Calculated properties

| Crystal | Symmetry | Method | Remark | Formation energy [eV/atom] |
|---|---|---|---|---|
| La2PtBi2 | P63/mmc | LAK | doubtful: it includes the strain energy of another functional's geometry | -1.0 |
| Ga₅Al₂As₃Sb₄ | R3m | DFT (PBEsol) | - | -0.2 |